{"compound": "tetragonal Sn2ZnCdAs4", "space_group": "I-4, tetragonal", "method": "r²SCAN+rVV10 shifted to the HSE06 gap", "static index of refraction (electronic only)": 3.63, "high-frequency dielectric constant": 13.2, "refractive index at 589 nm": 4.39, "long-wavelength birefringence": 0.008, "birefringence (λ = 589 nm)": 0.038, "energy at which direct absorption first reaches 1 per micrometre [eV]": 0.56}